{"formula": "quartz-type germanium(IV) oxide", "case": "Si–Hf complex (Si_{Ge}–Hf_{Ge}), charge +1, spin 1/2, about C1 symmetry", "xc": "DFT-HSE06", "remark": "HSE06, which gave the structure, may spread the hole too far", "spin population summed over all Ge atoms [electrons]": 0.00, "spin population summed over all Hf atoms [electrons]": -0.02, "spin population summed over all O atoms [electrons]": 1.04, "spin population summed over all Si atoms [electrons]": -0.02}
{"formula": "cubic Y2O3", "sg": "Ia-3", "case": "Ge on Y's site next to interstitial H, charge +1, spin 1/2, on the Y site with 6 O at a mean 2.28 Å, about C1 symmetry", "xc": "DFT-HSE06", "remark": "this charge is never the stable one", "spin population summed over all Ge atoms [electrons]": 0.35, "spin population summed over all H atoms [electrons]": 0.16, "spin population summed over all O atoms [electrons]": 0.47, "spin population summed over all Y atoms [electrons]": 0.02}
{"formula": "beta-Si3N4", "sg": "P63/m", "case": "Ge on Si's site next to Hf on Si's site, charge -1, spin 1/2, about C1 symmetry", "xc": "DFT-HSE06", "remark": "this charge is never the stable one", "spin population summed over all Ge atoms [electrons]": 0.00, "spin population summed over all Hf atoms [electrons]": 0.38, "spin population summed over all N atoms [electrons]": 0.30, "spin population summed over all Si atoms [electrons]": 0.32}
{"formula": "indium monophosphide (InP)", "case": "Ge atom occupying a P lattice site, charge 0, spin 1/2, about C1 symmetry", "xc": "r2SCAN on HSE06 geometries", "remark": "sensitive to the k-mesh", "spin population summed over all Ge atoms [electrons]": 0.27, "spin population summed over all In atoms [electrons]": 0.15, "spin population summed over all P atoms [electrons]": 0.58}
{"formula": "germanium (Ge)", "case": "Si–S complex (Si_{Ge}–S_{Ge}), at the measured lattice, charge +1, spin 1/2, about Cs symmetry", "xc": "DD-PBE0 on HSE06 geometries", "spin population summed over all Ge atoms [electrons]": 0.88, "spin population summed over all S atoms [electrons]": 0.10, "spin population summed over all Si atoms [electrons]": 0.02}
{"formula": "A-type lanthanum sesquioxide", "case": "Y–Ge complex (Y_{La}–Ge_{La}), charge 0, spin 1/2, about Cs symmetry", "xc": "DFT-HSE06", "remark": "this charge is never the stable one", "spin population summed over all Ge atoms [electrons]": 0.44, "spin population summed over all La atoms [electrons]": 0.05, "spin population summed over all O atoms [electrons]": 0.50, "spin population summed over all Y atoms [electrons]": 0.00}
{"formula": "zinc-blende Si₀.₅Ge₀.₅", "case": "interstitial Mn, an ordered alloy, charge +1, spin 2, about C3v symmetry", "xc": "DD-PBE0 on HSE06 geometries", "spin population summed over all Ge atoms [electrons]": 0.21, "spin population summed over all Mn atoms [electrons]": 3.52, "spin population summed over all Si atoms [electrons]": 0.28}
{"formula": "monoclinic ZrO2", "sg": "P21/c", "case": "Ge on Zr's site next to La on Zr's site, charge 0, spin 1/2, about C1 symmetry", "xc": "r2SCAN on HSE06 geometries", "remark": "a lower, rearranged state exists", "spin population summed over all Ge atoms [electrons]": 0.00, "spin population summed over all La atoms [electrons]": 0.01, "spin population summed over all O atoms [electrons]": 1.02, "spin population summed over all Zr atoms [electrons]": -0.03}